Computed values

According to optB88-vdW//rev-vdW-DF2, CHOH adsorbed on Mo(110) precovered with 1.1 PhMe per nm² (supercell area of 1.75 nm²) (remark: the same calculation in rev-vdW-DF2 missed its lab check on clean surfaces; an adsorbed state may be short-lived; the clean surface's cell may differ in width) has an E$_{ads}$ − E$_{ads}$(clean surface), positive if weaker of 0.13 eV.

At the rev-vdW-DF2 level, an ordered monolayer of the carboxylic acid C13H10O2 (R-COOH → RCOO* + H*, R = biphenyl-4-yl, H* on a surface anion) on pristine (10-10) face of AlN (remark: not checked against measurements; a small difference, which magnifies errors) shows a ΔE$_{rxn}$ per additional molecule for a coverage change from 2.59 to 3.24 nm⁻² (exothermic if negative) of -5.7 eV and a ΔE$_{rxn}$ per additional molecule for a coverage change from 3.24 to 4.32 nm⁻² (exothermic if negative) of -3.1 eV.

At the DFT (r2SCAN) level, a Zn atom (bonded to 4 O; 3.94 Å from the defect) at an O vacancy (charge 0; the missing O was bonded to 2 In and 1 Zn; nearest metals In at 1.7 Å, In at 2.2 Å, Zn at 2.4 Å, In at 3.0 Å and In at 3.1 Å) in a-InGaZnO (In:Ga:Zn = 2:1:3) (remark: not checked against measurements; a learned potential made the glass; with the core hole its sign may differ) shows an initial-state contribution to the Zn 1s binding energy shift from the average over Zn atoms in the defect-free film of -0.07 eV and a Zn 1s BE shift (initial state only, same atom, defective minus pristine) of 0.05 eV.

According to DFT (r2SCAN), heavily Be-doped GaAlAs$_{2}$ (P-4m2) with 6.25% substitution on the Al sublattice (6.8×10²⁰ cm⁻³) (ordered alloy phase, periodic dopants in the neutral charge state, undoped r2SCAN lattice vectors, spin-orbit effects omitted) (remark: the same calculation in HSE06 missed its lab check) has a computed energy gap change due to doping, between the band edges of host character of -0.034 eV.

According to rev-vdW-DF2//r2SCAN+rVV10, the ligand transfer Cl* + H(Me2amd) → Me2amd* + HCl (Me2amd = N,N'-dimethylacetamidinate), which hands Me2amd to a top La atom (originally bonded to 8 Cl) on LaCl3(10-10) (1.96 nm² cell) (remark: r2SCAN+rVV10 missed its lab check on barriers; a lower path may exist) has an E$_{a}$ from the adsorbed state of 1.73 eV, a transition-state energy vs. reactants at infinite separation of 0.38 eV, a barrier for the reverse step, starting from the adsorbed products of 0.07 eV and an overall barrier including desorption (largest rise from any state to a later one) of 1.85 eV.

According to PBE0-D3(BJ) on r2SCAN+rVV10 geometries, the reaction Al-O + NH3 → Al-NH2 + H-O of one molecule with one Al-O bond in LaAlO$_{3}$ in the amorphous state (one typical bond, r(Al–O) = 1.79 Å, CN(attacked Al) = 4 O, CN(leaving O) = 2 Al + 1 La, θ at O = 93°, 126° relative to the bond) (remark: barely checked against measurements; a learned potential made the glass; other bonds change too; probably about 0.2 eV too low, to judge by coupled cluster on molecules; the search is unsure in glasses with a metal; includes the molecule's move from another atom, where it may react more easily; the attacked bond doesn't fully break) has a reaction barrier measured from the molecule's most stable state beside the bond of 1.10 eV.

At the r2SCAN+rVV10//rev-vdW-DF2 level, Si-precovered Rh(111) (9.9 Si per nm²) with adsorbed RhCl3 (supercell area of 1.01 nm²) (remark: the same calculation in rev-vdW-DF2 missed its lab check on clean surfaces; a bond is so stretched that an adsorbate may be little more than its pieces; it may split as it lands; the slab's lower magnetic state isn't used) shows a binding energy to the surface (negative if bound) of -7.21 eV.

At the CCSD(T)//ωB97X-D3(BJ) level, the gas-phase dissociative ionization e⁻ + GaMe3(NCMe) → GaMe3 + MeCN⁺ + 2 e⁻ (NCMe: acetonitrile) (remark: not checked against measurements) shows a thermodynamic threshold (T = 0 K) of 12.60 eV.

At the DFT (r2SCAN) level, a silicon vacancy (V_Si) in the vicinity of the Si(001)-Al$_{2}$O$_{3}$ interface (8.6 Å into the Si from interface 2, the lower (001) face of Si against Al2O3, at a site bonded to 4 Si) (remark: one site in one model; a nearby site is lower; a lower state of another sort isn't counted; not converged with the cell's size; the same calculation in HSE06 missed its lab check) shows an effective correlation energy U_eff at charge state -2 of -0.04 eV and an effective correlation energy U_eff at charge state -3 of 0.49 eV.

According to RPBE//rev-vdW-DF2, Ni(CH$_{3}$N(CH$_{3}$)CH$_{2}$CHN(CH$_{3}$)CH$_{3}$)Cl$_{2}$* → NiCl$_{2}$* + CH$_{3}$N(CH$_{3}$)CH$_{2}$CHN(CH$_{3}$)CH$_{3}$* on the Al-terminated NiAl(100) surface (remark: the saddle has no imaginary mode on a rigid slab; an earlier saddle may be higher) has a transition-state energy relative to the adsorbed reactant of 0.08 eV.

According to rev-vdW-DF2//r2SCAN+rVV10, the reaction ZrI2* + F* + SiI4(g) → ZrI3* + SiFI3(g) at a top Zr atom (originally bonded to 6 F) on ZrF$_{4}$(-111) in the β phase (1.80 nm² supercell) (remark: not checked against measurements) has a reaction energy for uptake of the ligand of 0.10 eV.

According to DFT (r2SCAN), N on O's site with added H near the interface of amorphous Al2O3 on amorphous InGaZn4O7 (2.2 Å into the amorphous InGaZn4O7 from interface 1) (remark: one site in one model; not checked against measurements) has an energy change on passivation, atoms exchanged with H$_{2}$ molecules, Fermi level at midgap of amorphous InGaZn$_{4}$O$_{7}$ (negative if exothermic) of -1.73 eV.

At the optB88-vdW//rev-vdW-DF2 level, the reaction Mo((CH3)3CN)2(N(CH3)2)2(g) + 2 SiH3N(CH3)2(g) → MoSi2(s) + 2 CH3C(CH2)CH3(g) + 4 CH3NCH2(g) + 6 H2(g) + N2(g) (remark: this method missed its lab check, putting depositions too far uphill) shows a ΔE$_{rxn}$ (electronic) of 5.62 eV, a ΔG$_{rxn}$ (200 °C, each gas at 1 bar) of -2.06 eV, a ΔG$_{rxn}$ (300 °C, each gas at 1 bar) of -3.41 eV and a ΔG$_{rxn}$ (400 °C, each gas at 1 bar) of -4.76 eV.

According to r2SCAN ΔSCF on r2SCAN+rVV10 geometries, an S atom (in C2H5S; bonded to C, and to Hf of the surface) of reacted EtSH (split into C2H5S (on Hf) and H (on O)) on bare, unpassivated amorphous HfO$_{2}$ (surface concentration Γ = 0.84 nm⁻²) (remark: its lab check passed, but had no case like this; one small patch, and a learned potential made the glass; other products may be lower) has a S 2p3/2 core ionization energy (relative to the vacuum level of the surface with no adsorbate, calibrated using one experimental peak) of 166.43 eV.

According to DFT (r2SCAN), In on Ge's site next to In on Ge's site in diamond-cubic Ge in Fd-3m (net spin 0 μB at charge 0 and 1 μB at charge -1) (remark: the pair isn't bound at some charges; from an extrapolated curve; such barriers missed their lab check, and real ones can be far lower) has a classical hole trapping barrier from configuration-coordinate potential energy curves, defect charge -1 before capture of 0.34 eV.

At the HSE06 on r2SCAN geometries level, a Ga atom (bonded to 4 O at 1.83 to 1.89 Å) (the higher in coupling of 2 such) in Ga-Zn-O in the amorphous phase (Ga:Zn at. ratio 5:1) (non-defective cell, melt-quench realization 3) (remark: such values missed their lab check; a learned potential made the glass) shows a NQCC C_Q for Ga-71 of 23.7 MHz.

At the HISS level, O on Sb's site in zinc-blende GaSb in F-43m (net spin 1 μB at charge 0 and 0 μB at charge -1, in a metastable form at charge -1) (remark: one charge is never the lowest (negative U); such barriers missed their lab check, and real ones can be far lower) shows a classical e⁻ capture barrier (CCD curve crossing, q$_{initial}$ = 0) of 0.02 eV, a Marcus activation energy for electron capture by the defect in charge state 0 of 0.00 eV and a non-radiative hole-capture barrier by Marcus theory, starting from charge state -1 of 0.11 eV.

According to transition-state theory on PBEsol with r2SCAN+rVV10's prefactor, a single Rh adatom at a close-packed step of Pt(100) (remark: the same calculation in r2SCAN+rVV10 missed its lab check on barriers; functionals disagree on its spin; the prefactor is assumed, and may be tenfold off) has an exchange rate per path for step descent at 25 °C of 0.0082 s⁻¹, an exchange rate per path for step descent at 100 °C of 7.0 s⁻¹, an exchange rate per path for step descent at 250 °C of 15000 s⁻¹ and an exchange rate per path for step descent at 400 °C of 1.1e+06 s⁻¹.

According to DFT (r2SCAN), a Ga atom (neighbours O at 1.81, 1.89, 2.10 and 2.14 Å; H at 1.60 Å; nearest metal Ga at 2.96 Å; 1.6 Å from the defect) at interstitial H (charge -1; as H on metal; nearest metals Ga at 1.6 Å, Zn at 1.8 Å, Ga at 2.9 Å, Ga at 3.2 Å and Zn at 3.2 Å) in amorphous Ga-Zn oxide (Ga:Zn = 2:1) (remark: such values missed their lab check; a learned potential made the glass; usually not the lowest form at this charge) has a NQCC C_Q for Ga-71 of -31.5 MHz and an EFG asymmetry parameter η of 0.51.

According to hybrid DFT (HSE06), an N atom (bonded to 3 Si at 1.71 to 1.73 Å; 3.4 Å from the defect's centre; 1.9 Å into the amorphous Si4O5N2 from the interface) at an N dangling bond (backed by two Si) with added F (charge 0; 5.0 Å into the amorphous Si4O5N2 from the interface) in a stack of Si(001)–Si$_{4}$O$_{5}$N$_{2}$ interface (remark: one small model of the interface) has a ground-state N partial charge from intrinsic atomic orbitals of -1.16 e.

At the PBEsol ΔSCF on r2SCAN+rVV10 geometries level, a C atom (bonded to H and 2 C, and to 2 Co of the surface) of intact adsorbed MgCp2 on Co(0001) (clean surface) (surface concentration Γ = 1.19 nm⁻²) (remark: its lab check passed, but had no case like this; partly dissociated, with a bond stretched by over 18%; at best metastable, as a reacted form is lower) shows a BE(C 1s) relative to the Fermi edge with single-line experimental calibration of 284.72 eV.

At the r2SCAN+rVV10 level, the reaction Y-O + NH3 → Y-NH2 + H-O of one molecule with one Y-O bond in Y$_{2}$Si$_{2}$O$_{7}$ in the amorphous state (at one 2.26 Å bond picked for a low transition state and for a low product, with the attacked Y bonded to 8 O, and the leaving O to 1 Si and 2 Y at angles of 98° and 141° to the bond, in the product) (remark: a learned potential made the glass; other bonds change too; the attacked bond doesn't fully break) shows an internuclear distance r between the attacked yttrium and the leaving oxygen of 2.53 angstrom, a distance between the attacked Y and the N of the molecule of 2.29 angstrom, a N–H distance (N from the molecule, H the transferred atom) of 3.29 angstrom and a distance d(O–H) between the leaving and transferred atoms of 0.99 angstrom.

At the RPBE on rescaled rev-vdW-DF2 geometries level, substitutional Hf at the Ti site 0.6 Å below the Si/Ti-terminated C54-TiSi$_{2}$(131) surface (lattice parameters a < b < c) (remark: the same calculation in rev-vdW-DF2 missed its lab check on pure metals) shows a ΔE$_{sub}$ (Hf from Hf(s), Ti to Ti(s)) of 0.28 eV and an E$_{segr}$ from a like site at 4.6 Å depth to this site (negative if exothermic) of -0.06 eV.

According to RPBE//rev-vdW-DF2, NiCl$_{2}$* dissociation to NiCl* and Cl* on the Ni/Si-terminated NiSi(111) surface at a preadsorbed Ni coverage of 7.8 nm⁻² (supercell area of 1.16 nm²) (remark: this method puts whole depositions too far uphill; it may split as it lands) has a ΔE of reaction with adsorbates at infinite separation of -0.31 eV.

At the r2SCAN + Kubo-Greenwood on PBEsol geometries level, a random distribution of Ti on the Si sublattice of titanium silicide (TiSi) in Pnma (defect site fraction 12.0/100 overall, 24% on Si sites, FM initial guess, static ions, mean over x, y and z, σ = σ_↑ + σ_↓) (remark: spin mixing could raise it; may be somewhat high, as the method gives the perfect crystal a resistivity too; the host has few or slow carriers, so it may be off severalfold; some moments ended antiparallel, which may not be the lowest order; the lattice partly rebuilt itself on relaxing; a cell changed shape, which a film might not allow; this functional tends to overestimate metals' moments; relaxed without spin) shows a ρ$_{res}$ of 193 μΩ·cm and a concentration-normalised residual resistivity of the defects of 16 μΩ cm per % of sites.

At the r2SCAN with HSE06 band edges level, a Se atom occupying an O lattice site in rhombohedral BaTiO$_{3}$ (each chemical potential set to the energy per atom of the pure element) (remark: not checked against measurements) shows a formation energy with the Fermi level at midgap of 5.72 eV and a ground-state defect charge for E$_{F}$ − E$_{V}$ = E$_{g}$/2 of 0.00 e.

At the DFT (r2SCAN) level, cleavage through a sheet of Mg on Ir sites in the (111) plane of Ir in Fm-3m (3.91 Mg per nm² or 1 per 4 primitive cells of the plane, neutral cell, cut between atomic planes 2.22 Å apart) shows a decohesion stress at 0.25 Å opening without atomic relaxation of 34.4 GPa, a decohesion stress at 0.45 Å opening without atomic relaxation of 40.4 GPa, a decohesion stress at 0.65 Å opening without atomic relaxation of 37.9 GPa, a decohesion stress at 0.9 Å opening without atomic relaxation of 30.5 GPa, a decohesion stress at 1.4 Å opening without atomic relaxation of 15.9 GPa and a decohesion stress at 2.2 Å opening without atomic relaxation of 4.70 GPa.

At the DFT (PBEsol) level, a single Nb adatom on α-cristobalite SiO2(101) with 4.9 single silanols per nm² (unreacted with the surface) (remark: the same calculation in r2SCAN+rVV10 missed its lab check; rests on an intact structure that is metastable against reacting with the surface; the program warned about an electronic state) shows an energy required to remove the adatom from the surface to vacuum as a free atom of 1.04 eV.

At the DFT (r2SCAN) level, interstitial H next to interstitial H in wurtzite BeO in P63mc (charge 0, C3v symmetry, local vibrational mode: the 2nd highest of 3, mainly a rattling of the whole H2 molecule, 2-fold degenerate) shows a fraction of the mode's kinetic energy on one of the two H atoms of the defect of 0.79 and a mode kinetic energy fraction on the second of the defect's two H atoms of 0.13.

According to ωB97X-D3(BJ), the gas-phase protolysis TaH(NH2)2Cp2 + NH3 → Ta(NH2)3Cp2 + H2 has a Ta-N bond length in the first product (bond formed by the reaction) of 2.05 angstrom, a Mayer bond order of the new Ta-N bond in the first product of 1.15, a net atomic charge of Ta in the first product by Hirshfeld partitioning of 0.63 e, a bond length d_H-H (new bond in product 2) of 0.76 angstrom and a Mayer bond order of the new H-H bond in the second product of 1.00.

At the rev-vdW-DF2 on r2SCAN+rVV10 geometries level, the reaction Si-O + H2S → Si-SH + H-O of one molecule with one Si-O bond in amorphous phosphosilicate with a 1:8 phosphorus-to-silicon atom ratio (represented by Si$_{32}$P$_{4}$O$_{74}$) (lowest identified by screening such bonds) (remark: barely checked against measurements; the glass is a bond-switching model; probably about 0.2 eV too low, to judge by coupled cluster on molecules) shows an E$_{TS}$ (vs. free gas + empty glass) of 0.99 eV.

At the HISS level, a P–F defect pair ($\mathrm{P_{N}}$–$\mathrm{F_{i}}$) in wurtzite GaN in P6$_{3}$mc (μ$_{tot}$(q = +2) = 1 μB, μ$_{tot}$(q = +1) = 0 μB, q = +1 in a metastable atomic configuration) (remark: it has rearranged away from the named sites; one charge is never the lowest (negative U); such values missed their lab check) shows a 0 K emission peak width (FWHM) for capture of a CBM electron by the +2 charge state of 0.35 eV and an emission FWHM at 0 K for hole capture in charge state +1 of 0.42 eV.